Computed values

formula, symmetry, case, functional, isomer shift of ¹¹⁹Sn [mm/s]
Sn2Te3, "R-3m, No. 166", element: Sn, "r²SCAN, calibrated", 2.57